## AlInAsSb in R3m, No. 160
DFT-r2SCAN results
electronic density of states near the Fermi level (within about 0.4 eV): 0.389 states/eV per atom

## (11-20) Al<sub>4</sub>CuRu surface in R-3m, No. 166, thickness t = 4.0 Å
DFT (LDA) results
surface energy per unit area: 1.61 J/m2

## Ni<sub>2</sub>Pd<sub>2</sub>PtCoFe<sub>6</sub> in Cm, No. 8
BLYP results
net magnetic moment μ: 1.63 μB per atom

## AlSc<sub>3</sub>O<sub>6</sub> in R3, No. 146
DFT-PBEsol results
remark: doubtful
electron band mass: 2.42 mₑ